Q: What does HSE06 give for Ir on Si's site in 3C-SiC (F-43m) (in its lowest form at each charge) (remark: not checked against measurements)?
A: The change in formation energy at a hydrostatic volume change of -1.5% (charge +1, Fermi level at the valence band top) is 118 meV, the change in formation energy at a hydrostatic volume change of +1.5% (charge +1, Fermi level at the valence band top) is -112 meV, the change in formation energy at -2% biaxial strain in the (001) plane in the most favourable orientation (charge +1, Fermi level at the valence band top) is 290 meV, the change in formation energy at +2% biaxial strain in the (001) plane in the most favourable orientation (charge +1, Fermi level at the valence band top) is -49 meV, the change in formation energy at -1% strain under uniaxial stress along [110] in the most favourable orientation (charge +1, Fermi level at the valence band top) is 122 meV and the change in formation energy at +1% strain under uniaxial stress along [110] in the most favourable orientation (charge +1, Fermi level at the valence band top) is -14 meV.

Q: What does HSE06 give for an O–Si defect pair (O$_{i}$–Si$_{Ga}$) in beta-gallium sesquioxide (C2/m) (ground-state configuration in each charge state) (remark: not checked against measurements)?
A: The change in formation energy at a hydrostatic volume change of -1.5% (charge +1, Fermi level at the valence band top) is 120 meV, the change in formation energy at a hydrostatic volume change of +1.5% (charge +1, Fermi level at the valence band top) is -117 meV, the change in formation energy at -2% biaxial strain in the (001) plane (charge +1, Fermi level at the valence band top) is -13 meV, the change in formation energy at +2% biaxial strain in the (001) plane (charge +1, Fermi level at the valence band top) is 138 meV, the change in formation energy at -1% strain under uniaxial stress along [100] (charge +1, Fermi level at the valence band top) is 4 meV and the change in formation energy at +1% strain under uniaxial stress along [100] (charge +1, Fermi level at the valence band top) is -5 meV.

Task: estimate the HSE06 result for a Si–C defect pair (Si$_{Hf}$–C$_{O}$) in o-hafnium(IV) oxide (Pca2$_1$) (ground-state configuration in each charge state) (remark: not checked against measurements).
Answer: change in formation energy at a hydrostatic volume change of -1.5% (charge +2, Fermi level at the valence band top) 1 meV, change in formation energy at a hydrostatic volume change of +1.5% (charge +2, Fermi level at the valence band top) -45 meV, change in formation energy at -2% biaxial strain in the (001) plane (charge +2, Fermi level at the valence band top) 267 meV, change in formation energy at +2% biaxial strain in the (001) plane (charge +2, Fermi level at the valence band top) -437 meV, change in formation energy at -1% strain under uniaxial stress along [100] (charge +2, Fermi level at the valence band top) 210 meV and change in formation energy at +1% strain under uniaxial stress along [100] (charge +2, Fermi level at the valence band top) -228 meV

Q: What does HSE06 give for a Hg dopant on a Ga site in wurtzite gallium mononitride (P6$_3$mc) (ground-state configuration in each charge state) (remark: not checked against measurements)?
A: The change in formation energy at a hydrostatic volume change of -1.5% (charge 0) is 186 meV, the change in formation energy at a hydrostatic volume change of +1.5% (charge 0) is -183 meV, the change in formation energy at -2% biaxial strain in the (001) plane (charge 0) is 288 meV, the change in formation energy at +2% biaxial strain in the (001) plane (charge 0) is -330 meV, the change in formation energy at -1% strain under uniaxial stress along [100] in the most favourable orientation (charge 0) is 31 meV and the change in formation energy at +1% strain under uniaxial stress along [100] in the most favourable orientation (charge 0) is -84 meV.

Q: What does HSE06 give for a F–As defect pair (F$_{O}$–As$_{Si}$) in α-quartz silicon(IV) oxide (ground-state configuration in each charge state) (remark: not checked against measurements)?
A: The change in formation energy at a hydrostatic volume change of -1.5% (charge 0) is 80 meV, the change in formation energy at a hydrostatic volume change of +1.5% (charge 0) is -73 meV, the change in formation energy at -2% biaxial strain in the (001) plane (charge 0) is 219 meV, the change in formation energy at +2% biaxial strain in the (001) plane (charge 0) is -181 meV, the change in formation energy at -1% strain under uniaxial stress along [100] in the most favourable orientation (charge 0) is 26 meV and the change in formation energy at +1% strain under uniaxial stress along [100] in the most favourable orientation (charge 0) is -60 meV.

Q: What does HSE06 give for a Zr dopant on an Al site in wurtzite aluminium nitride (ground-state configuration in each charge state) (remark: not checked against measurements)?
A: The change in formation energy at a hydrostatic volume change of -1.5% (charge 0) is 190 meV, the change in formation energy at a hydrostatic volume change of +1.5% (charge 0) is -185 meV, the change in formation energy at -2% biaxial strain in the (001) plane (charge 0) is 535 meV, the change in formation energy at +2% biaxial strain in the (001) plane (charge 0) is -524 meV, the change in formation energy at -1% strain under uniaxial stress along [100] in the most favourable orientation (charge 0) is 74 meV and the change in formation energy at +1% strain under uniaxial stress along [100] in the most favourable orientation (charge 0) is -118 meV.

Task: estimate the HSE06 result for a H–H defect pair (H$_{i}$–H$_{i}$) in θ-aluminum(III) oxide (C2/m) (ground-state configuration in each charge state) (remark: the pair may not be bound; not checked against measurements).
Answer: change in formation energy at a hydrostatic volume change of -1.5% (charge +2, Fermi level at the valence band top) 106 meV, change in formation energy at a hydrostatic volume change of +1.5% (charge +2, Fermi level at the valence band top) -106 meV, change in formation energy at -2% biaxial strain in the (001) plane (charge +2, Fermi level at the valence band top) 310 meV, change in formation energy at +2% biaxial strain in the (001) plane (charge +2, Fermi level at the valence band top) -263 meV, change in formation energy at -1% strain under uniaxial stress along [100] (charge +2, Fermi level at the valence band top) 62 meV and change in formation energy at +1% strain under uniaxial stress along [100] (charge +2, Fermi level at the valence band top) -60 meV